| crystal | space group | case | functional | result |
|---|---|---|---|---|
| In$_4$Pd$_3$Pt | R$\bar{3}$m | - | r2SCAN | a-axis length 4.623 Å; cell length c 22.72 Å |
| ScTe (11$\bar{2}$0) surface | P6$_3$/mmc | 8.1-Å-thick slab | SevenNet-l3i5 (machine-learned potential) | E$_{surf}$ 0.47 J/m² |